Computed values

a-InGaZnO (In:Ga:Zn = 2:2:1), In atom (bonded to 6 O; to 5 O without the defect; 3.24 Å from the defect) at interstitial H (charge -1; as a hydroxyl; nearest metals In at 2.5 Å, In at 2.7 Å, Ga at 2.8 Å, In at 2.8 Å and In at 2.9 Å) by HSE06 on r2SCAN geometries (remark: such values missed their lab check, which had only other elements; a learned potential made the glass; metals trap two of the electrons, and in HSE06 such forms are almost never as stable as charge +1) -> ¹¹⁵In quadrupolar coupling constant C_Q -320 MHz
[Ti(OH)4(H2O)2](aq) + C6H6O ⇌ [Ti(C6H5O)(OH)3(H2O)](aq) + 2 H2O, ligand, in any protonation state: phenolate by ωB97M-V/SMD//B3LYP-D4 with no outer waters (remark: not checked against measurements, and ωB97M-V/SMD's mean absolute error on binding constants is 8.1 log units) -> decimal logarithm of the equilibrium constant K at 25 °C 1.8, standard Gibbs free energy of reaction at 25 °C -10.1 kJ mol⁻¹
H2 on clean W(110), molecular adsorbate, areal density 0.88 nm⁻² by vdW-DF2 (remark: partly dissociated, with a bond stretched by over 18%; at best metastable, as a reacted form is lower in r2SCAN+rVV10) -> minimum H-W distance between adsorbate H and surface W 2.01 Å
clean Si(001)-(2×1) with a top layer of Sb, reaction Bi (adatom) + Sb (top layer) → Bi (top layer) + Sb (adatom) (incorporation of an adatom), slab model with a 2.36 nm² lateral cell by r2SCAN+rVV10 -> average Bi adatom–substrate bond length 2.92 Å